Simulation summary

Compound & Symmetry & Functional & Result \\
\hline
SrNiCuSi & P$\bar{6}$m2 & r²SCAN & CIELAB lightness L* 75; CIELAB a* 5; b* 0.00; chroma C* 5 \\
C$_{8}$H$_{18}$Cl$_{4}$Si$_{2}$ & P$\bar{1}$ & r²SCAN+rVV10 & principal component of the electric field gradient at the silicon site -7.62 ×10²¹ V/m²; η$_{Q}$(Si) 0.50 \\
ScPd$_{2}$AuZn$_{2}$ & P$\bar{3}$m1 & r²SCAN & CIELAB lightness L* 75; CIELAB a* 4; b* 6; chroma C* 7 \\
Pd$_{2}$Cu$_{5}$Au$_{5}$ & C2/m & r²SCAN & calculated bandgap energy 0.0 eV \\
C6H3N3O9 & P21 & r²SCAN+rVV10 & n(N 2p) per atom summed over filled states 1.8; nitrogen 2p band centre (filled states only, valence band top at zero) -7.74 eV \\
YScPt4Si2 & Amm2 & r²SCAN & closest Pt–Si contact distance 2.42 Å; closest Sc–Si contact distance 2.81 Å; closest Y–Si contact distance 2.82 Å \\
InSnS3 & P-31m & r²SCAN+rVV10 & CBM effective mass 0.19 m0 \\
Ag$_{2}$Ir$_{3}$O$_{8}$ & C2/m & r²SCAN & magnitude of the spin contribution to the iridium magnetic moment in the presence of SOC 0.00 μ_B \\